According to HSE06 on r2SCAN geometries, the P42/mnm phase of SnO2 containing 1.1×10²¹ molybdenum atoms per cm³ in place of 4.17% of its tin atoms (periodic neutral impurities, r2SCAN lattice of the undoped host, spin-orbit coupling neglected) (remark: not checked against measurements) has a theoretical mean energy of the lowest majority-spin impurity band in the gap (above the valence band edge) of 1.34 eV, a theoretical bottom of the lowest majority-spin impurity band in the gap (above the valence band edge) of 1.34 eV, a theoretical top of the lowest majority-spin impurity band in the gap (above the valence band edge) of 1.35 eV, a filling of the lowest majority-spin dopant-induced band inside the gap of 100 %, a share on Mo of the lowest majority-spin impurity band in the gap of 75 % and a share on Mo's neighbors of the lowest majority-spin impurity band in the gap of 9 %. At the TASK on r2SCAN geometries level, 3C-SiC (F-43m) containing 1.8×10²¹ cm⁻³ of substitutional In_C (3.7% of the C sublattice) (periodic neutral impurities, r2SCAN lattice of the undoped host, spin-orbit coupling neglected) (remark: not checked against measurements) shows a theoretical mean energy of the lowest majority-spin impurity band in the gap (above the valence band edge) of 1.31 eV, a theoretical bottom of the lowest majority-spin impurity band in the gap (above the valence band edge) of 0.84 eV, a theoretical top of the lowest majority-spin impurity band in the gap (above the valence band edge) of 2.41 eV, a filling of the lowest majority-spin dopant-induced band inside the gap of 100 %, a share on In of the lowest majority-spin impurity band in the gap of 34 % and a share on In's neighbors of the lowest majority-spin impurity band in the gap of 28 %. At the TASK on r2SCAN geometries level, In-substituted 3C-SiC (F-43m, 1.56% of the C sublattice, dopant concentration 7.6×10²⁰ cm⁻³) (periodic neutral impurities, r2SCAN lattice of the undoped host, spin-orbit coupling neglected) (remark: not checked against measurements) shows a theoretical mean energy of the lowest majority-spin impurity band in the gap (above the valence band edge) of 1.26 eV, a theoretical bottom of the lowest majority-spin impurity band in the gap (above the valence band edge) of 1.09 eV, a theoretical top of the lowest majority-spin impurity band in the gap (above the valence band edge) of 1.77 eV, a filling of the lowest majority-spin dopant-induced band inside the gap of 100 %, a share on In of the lowest majority-spin impurity band in the gap of 32 % and a share on In's neighbors of the lowest majority-spin impurity band in the gap of 26 %.